DFT-r2SCAN gives the (001) surface plane of monoclinic intermetallic Ti$_6$Mo$_2$Zn (space group C2/m, monoclinic) (Ti termination above Ti and Ti) a workfunction of 3.4 eV.

DFT-r2SCAN predicts that the (110) surface plane of cubic ordered Hf$_{0.25}$Zr$_{0.75}$N (space group Pm$\bar{3}$m, cubic) (a half-occupied layer of Zr$_2$N$_2$ termination above HfZrN$_2$) has a workfunction of 2.4 eV.

DFT-r2SCAN predicts that the (10$\bar{1}$0) surface plane of hexagonal intermetallic ScFe$_6$Sn$_6$ (space group P6/mmm, hexagonal) (ScFe$_2$Sn$_2$ termination above 2 Sn) has a workfunction of 4.1 eV.

r2SCAN+rVV10 gives the (001) surface of Ba2MnPd3Sb4 (space group P-4m2) (ending in Ba over Sb) a workfunction of 2.1 eV.

DFT-r2SCAN gives the (001) surface plane of tetragonal yttrium zirconium nitride YZr$_2$N$_3$ (space group I4/mmm, tetragonal) (ZrN termination above ZrN) a workfunction of 2.0 eV.

DFT-r2SCAN gives the (010) surface plane of monoclinic terbium palladium phosphide Tb$_3$Pd$_7$P$_4$ (space group C2/m, monoclinic) (Tb$_3$Pd$_7$P$_4$ termination above Tb$_3$Pd$_7$P$_4$) a workfunction of 4.1 eV.

DFT-r2SCAN predicts that the (111) surface plane of β-zirconium monosilicide (space group Cmcm, orthorhombic) (Si termination above Zr) has a workfunction of 4.1 eV.

r2SCAN+rVV10 gives the (10-1) surface of Pr3RuI3 (space group P21/m) (ending in 2 I over 2 Pr) a workfunction of 3.8 eV.

DFT-r2SCAN predicts that the (10-11) surface of D019 YAl3 (space group P63/mmc) (ending in 2 Al over Y) has a workfunction of 4.0 eV.

DFT-r2SCAN predicts that the (102) surface of Y2PdCuAl4 (space group Amm2) (ending in Y over Al and CuAl) has a workfunction of 3.5 eV.

DFT-r2SCAN predicts that the (100) surface plane of orthorhombic V$_2$P (divanadium phosphide) (space group Pnma, orthorhombic) (V termination above V) has a workfunction of 4.2 eV.

DFT-r2SCAN gives the (101) surface plane of orthorhombic scandium zirconium nitride Sc$_2$ZrN (space group Immm, orthorhombic) (Sc termination above ZrN) a workfunction of 2.9 eV.

DFT-r2SCAN predicts that the (001) surface plane of orthorhombic palladium germanide Pd$_4$Ge (space group Cmmm, orthorhombic) (2 Pd termination above Pd$_2$Ge) has a workfunction of 4.5 eV.

DFT-r2SCAN predicts that the (100) surface plane of orthorhombic terbium cobalt carbide TbCoC$_2$ (space group Amm2, orthorhombic) (a half-occupied layer of Tb termination above CoC$_2$) has a workfunction of 2.2 eV.

DFT-r2SCAN gives the (10$\bar{1}$1) surface plane of rhombohedral scandium magnesium oxide Sc$_6$Mg$_3$O (space group R$\bar{3}$m, rhombohedral) (a half-occupied layer of O termination above ScMg$_2$) a workfunction of 3.5 eV.

DFT-r2SCAN gives the (10-11) surface of Zr2VMo3 (space group R-3m) (ending in half a plane of Mo over Zr) a workfunction of 3.1 eV.